Computed values

PBE+D3 run on H2ZnO2, sheet, +0.5% biaxial strain in its plane finished: lowest zone-center optical phonon frequency (negative if imaginary) = 215.4 cm^-1
PET-OMAD-S (machine-learned potential) run on hexagonal Na₃Sb, (0001) plane strained biaxially by +0.8% finished: lowest zone-center optical phonon frequency (negative if imaginary) = 44.62 cm^-1